First-principles data

Q: What does r²SCAN give for V_O + H near the interface of m-HfO₂(001) on amorphous SiO₂ (0.7 Å from interface 1 in m-HfO₂) (remark: one site in one model; the defect moves or rebonds away from this site; its rebonding leaves an atom further out short of a bond; includes a wider rearrangement of the stack; not checked against measurements)?
A: The binding energy (positive if bound) relative to interstitial H 4.7 Å into the monoclinic HfO2 (Fermi level at the CBM of monoclinic HfO2) is 1.23 eV.